Crystal, System, Theory, Remark, Result
clean TiN(100), "reaction Mo(CO)6 → Mo(CO)5* + CO* at a full inhibitor layer of pyridine (bound by pyridine → C5H4N* + ½ H2; 4.5 per nm²), less one molecule per cell,, surface cell area 1.78 nm²", r²SCAN+rVV10, not checked against measurements; its electronic state is in doubt, activation barrier (from the adsorbed state) 1.09 eV
amorphous HfO2 with 6.7 OH per nm², "reaction C2H5S* + H2O → EtSH + OH* at a full inhibitor layer of ethanethiol (bound by EtSH + OH* → C2H5S* + H2O; 3.3 per nm²), 1.19 nm² cell", HSE06-D3(BJ)//r²SCAN+rVV10, r2SCAN+rVV10 missed its lab check on layers' densities and losses; one patch of a glass that a learned potential made; the reference surface relaxed to a lower form; the saddle may be that of another motion, activation barrier (from the adsorbed state) 0.69 eV; transition-state energy (relative to the separated reactants) 0.08 eV
H-terminated Si0.5Ge0.5(100)-(2×1) (one H per dimer atom), "reaction MoO2Cl2 → MoO2Cl* + Cl* (opening one of the surface's Si-Ge bonds), surface cell area 1.22 nm²", r²SCAN+rVV10, this method missed its lab check on barriers; one random arrangement of the alloy, activation barrier (from the adsorbed state) 1.57 eV; transition-state energy (relative to the separated reactants) 1.11 eV
a-SiO2 (F coverage: 4.1 nm⁻²), "reaction F* + MoOCl4 → MoOFCl4* (bound by one of its O in the place of that F), surface cell area 1.45 nm²", HSE06-D3(BJ)//r²SCAN+rVV10, r2SCAN+rVV10 missed its lab check on barriers; one patch of a glass that a learned potential made; the slab has a lower form, activation barrier (from the adsorbed state) 1.69 eV; transition-state energy (relative to the separated reactants) 0.81 eV
β-Si3N4(0001) with 6.0 OH and 6.0 NH per nm², "reaction N-H* + Ru(C6H6)(chd) → N-Ru(C6H6)(chd·H)* (Ru(C6H6)(chd) = (benzene)(1,3-cyclohexadiene)ruthenium), 1.50 nm² cell", optB88-vdW//r²SCAN+rVV10, r2SCAN+rVV10 missed its lab check on barriers; a higher saddle may lie on the way; a lower path may exist; a spin crossing wasn't calculated; other bonds change too; the saddle may be that of another motion; the slab has a lower form, activation barrier (from the adsorbed state) 3.12 eV; transition-state energy (relative to the separated reactants) 2.26 eV
"model ruthenium native oxide, disordered RuO2 on Ru(0001), OH density 3.8 per nm²", "reaction O-H* + Mo(NtBu)2(NMe2)2 → O-Mo(NtBu)(NHtBu)(NMe2)2* (Mo(NtBu)2(NMe2)2 = bis(tert-butylimido)bis(dimethylamido)molybdenum), surface cell area 1.57 nm²", rev-vdW-DF2//r²SCAN+rVV10, r2SCAN+rVV10 missed its lab check on barriers; a structure isn't fully relaxed; includes a change of the surface's moments; its electronic state is in doubt; one patch of a glass that a learned potential made, activation barrier (from the adsorbed state) 0.84 eV
bare Co(0001), "reaction RuCp2 → C10H9Ru* + H* (by C-H scission; RuCp2 = bis(cyclopentadienyl)ruthenium), 0.84 nm² cell", r²SCAN+rVV10, this method missed its lab check on barriers; a higher saddle may lie on the way; crowded by its periodic images; the adsorbed molecule has a nearly broken bond, activation barrier (from the adsorbed state) 0.95 eV
dimerized Si(100)-(2×1) surface saturated with one H atom per dimer atom, "reaction Ru(acac)2(CO)2 → Ru(acac)(CO)2* + acac* (opening one of the surface's Si-Si bonds; Ru(acac)2(CO)2 = bis(acetylacetonato)dicarbonylruthenium), surface cell area 2.36 nm²", HSE06-D3(BJ)//r²SCAN+rVV10, r2SCAN+rVV10 missed its lab check on barriers; a higher saddle may lie on the way; a lower path may exist; the saddle may be that of another motion, activation barrier (from the adsorbed state) 1.66 eV; transition-state energy (relative to the separated reactants) 0.95 eV; largest barrier from a minimum on the path itself 1.74 eV
"Ru(0001), with a full layer of H in fcc hollows", "reaction Ru(tmm)(CO)3 → Ru(tmm)(CO)2* + CO* (Ru(tmm)(CO)3 = tricarbonyl(trimethylenemethane)ruthenium), 1.01 nm² cell", RPBE//r²SCAN+rVV10, r2SCAN+rVV10 missed its lab check on barriers, activation barrier (from the adsorbed state) 2.03 eV; transition-state energy (relative to the separated reactants) 2.32 eV
OH-terminated amorphous Al2O3 (7.2 OH nm⁻²), "reaction C4H10O3P* + H2O → BuPO3H2 + OH* at a full inhibitor layer of butylphosphonic acid (bound by BuPO3H2 + OH* → PC4H10O3* + H2O; 5.4 per nm²), surface cell area 1.11 nm²", r²SCAN+rVV10, this method missed its lab check on layers' densities and losses; one patch of a glass that a learned potential made; the reference surface relaxed to a lower form; the slab has a lower form, activation barrier (from the adsorbed state) 0.98 eV; transition-state energy (relative to the separated reactants) 0.54 eV
w-CoO(0001) with a bridging OH density of 5.7 × 10¹⁴ cm⁻² (Co native oxide model), "reaction O-H* + HfCp(NMe2)3 → O-Hf(NMe2)3* + CpH (HfCp(NMe2)3 = (cyclopentadienyl)tris(dimethylamido)hafnium), surface cell area 1.40 nm²", rev-vdW-DF2//r²SCAN+rVV10, r2SCAN+rVV10 missed its lab check on barriers; a higher saddle may lie on the way; a lower path may exist; includes a rearrangement of the surface; this method nearly closes the oxide's gap, activation barrier (from the adsorbed state) 0.84 eV
"amorphous WO3 with 4.1 OH per nm² (a model of tungsten's native oxide), carrying the product of O-H* + Ru(dmpd)2 → O-Ru(dmpd)* + Hdmpd", "reaction Ru(dmpd)* + H2 → RuH(dmpd)* + H* (with that H on an atom that held the fragment), surface cell area 1.46 nm²", HSE06-D3(BJ)//r²SCAN+rVV10, not checked against measurements; an unconfirmed saddle; its electronic state is in doubt; one patch of a glass that a learned potential made; the path was followed in a higher electronic state; the precursor's own reaction is doubtful, activation barrier (from the adsorbed state) 1.68 eV; transition-state energy (relative to the separated reactants) 1.10 eV